Computed values

A Mg dopant on a Si site neighboring a vanadium dopant on a Si site in 4H-silicon carbide (4H polytype, charge +1, spin 1, on the hexagonal site of Si and the quasi-cubic site of Si, about Cs symmetry, nucleus: V with 4 C at 1.82 to 1.97 Å, part of the defect, 3.82 Å from the atom with the most spin) was studied in HSE06 hybrid DFT (remark: not checked against measurements), where its ⁵¹V quadrupolar coupling constant equals 2.58 MHz and its EFG asymmetry parameter η equals 0.83.